{"compound": "PdSb2Sr2", "space_group": "C2/m", "system": "(20-1) slab, terminated by Sb over Sr", "method": "r2SCAN+rVV10", "E_surf [J/m^2]": 0.6}
{"compound": "chromous chloride", "space_group": "Pnnm", "system": "(110) slab, terminated by Cl over Cl and 2 Cr", "method": "r2SCAN+U", "E_surf [J/m^2]": 0.1}
{"compound": "Sc5Si3", "space_group": "P6_3/mcm", "system": "(10-11) slab, terminated by half a plane of Sc over Si, Sc, ScSi, Sc, Si and 2 Sc", "method": "r2SCAN", "E_surf [J/m^2]": 1.7}
{"compound": "Al3Si2Y2", "space_group": "C2/m", "system": "(010) slab, terminated by Al3Si2Y2 over Al3Si2Y2", "method": "r2SCAN", "E_surf [J/m^2]": 1.3}
{"compound": "BaPdSn", "space_group": "P21/c", "system": "(010) surface, ending in Pd over BaSn", "method": "r2SCAN", "E_surf [J/m^2]": 0.8}
{"compound": "tribasic copper chloride", "space_group": "P2_1/m", "system": "(001) slab, terminated by Cl over H", "method": "r2SCAN+rVV10", "E_surf [J/m^2]": 0.4}
{"compound": "orthorhombic gadolinium disilicate", "space_group": "Pnma", "system": "(100) slab, terminated by Si over 2 O", "method": "r2SCAN", "E_surf [J/m^2]": 1.2}
{"compound": "La3Pt3Bi4", "space_group": "I-43d", "system": "(100) surface, ending in half a plane of La2Pt2 over 2 Bi", "method": "r2SCAN+rVV10", "E_surf [J/m^2]": 1.1}
{"compound": "BGe2Ru3Sc3", "space_group": "P-62m", "system": "(10-10) slab, terminated by Sc over Ge", "method": "r2SCAN", "E_surf [J/m^2]": 1.9}
{"compound": "HfTi7N8", "space_group": "Fm-3m", "system": "(110) surface, ending in half a plane of Ti4N4 over HfTi3N4", "method": "r2SCAN", "E_surf [J/m^2]": 3.0}
{"compound": "In2Rh4YZn", "space_group": "P4/mmm", "system": "(001) slab, terminated by half a plane of ZnIn over 2 Rh", "method": "r2SCAN", "E_surf [J/m^2]": 1.9}
{"compound": "Bi2PdPtSr", "space_group": "P2_1/m", "system": "(010) slab, terminated by Bi2PdPtSr over Bi2PdPtSr", "method": "r2SCAN+rVV10", "E_surf [J/m^2]": 0.8}
{"compound": "In(SeO3)(OH)", "space_group": "P-1", "system": "(010) surface, ending in 2 O over Se", "method": "r2SCAN", "E_surf [J/m^2]": 0.3}
{"compound": "AgCoTe4", "space_group": "C2/m", "system": "(20-1) slab, terminated by half a plane of Ag over Te", "method": "r2SCAN+rVV10", "E_surf [J/m^2]": 0.7}
{"compound": "BaOs2P2", "space_group": "I4/mmm", "system": "(001) slab, terminated by half a plane of Ba over P", "method": "r2SCAN", "E_surf [J/m^2]": 0.7}
{"compound": "nickel digermanide", "space_group": "Cmce", "system": "(100) slab, terminated by half a plane of Ge over Ni", "method": "r2SCAN", "E_surf [J/m^2]": 1.2}